Simulation summary

Cu3Ga4Se8 (P-4)
functional: r2SCAN
Cu 3d PDOS at E_F (states/eV/Cu atom): 0.83
Ga 4s PDOS at E_F (states/eV/Ga atom): 0.006
Ga 4p PDOS at E_F (states/eV/Ga atom): 0.033
Se 4p PDOS at E_F (states/eV/Se atom): 0.51

MgZn3O4 (Cm)
functional: r2SCAN
stiffness coefficient c11: 199 GPa
stiffness coefficient c12: 110 GPa
stiffness coefficient c13: 112 GPa
stiffness coefficient c22: 210 GPa
stiffness coefficient c23: 119 GPa
stiffness coefficient c33: 200 GPa

Y3Pt2Sn3 (P-62m)
functional: r2SCAN
unscreened intraband plasma energy: 4.57 eV
unscreened plasma energy (minimum over polarisation directions): 3.58 eV
energy of the lowest plasmon mode: 14.54 eV
−ε′/ε″ (633 nm): 0.10
percentage of solar radiation absorbed by an opaque slab: 38 %
daylight transmittance of a 10 nm film: 27 %

monoclinic Ta4Nb2C5 (C2/m, #12)
functional: r2SCAN
stiffness coefficient c44: 195 GPa
stiffness coefficient c55: 207 GPa
stiffness coefficient c66: 175 GPa
stiffness coefficient c15: -32.3 GPa
stiffness coefficient c25: 27.7 GPa
stiffness coefficient c35: -4.9 GPa

Co2Pt (I4/mmm)
functional: r2SCAN
average interband ε₂ between 800 and 2500 nm: 47

Y2Zn4Ga3Al (P-4m2)
functional: r2SCAN
imaginary part of the dielectric constant due to interband transitions at 0.5 eV: 29
imaginary part of the dielectric constant due to interband transitions at 0.75 eV: 20
imaginary part of the dielectric constant due to interband transitions at 1 eV: 25
imaginary part of the dielectric constant due to interband transitions at 1.25 eV: 28
imaginary part of the dielectric constant due to interband transitions at 1.5 eV: 31
imaginary part of the dielectric constant due to interband transitions at 2 eV: 24

SnGeTe2 (Pnma)
functional: r2SCAN+rVV10
closest Ge–Te contact distance: 2.78 Å
closest Sn–Te contact distance: 2.94 Å

monoclinic Ba2GaAsO (P2_1/m, #11)
functional: r2SCAN+rVV10
VB1–VB2 splitting: 0.63 eV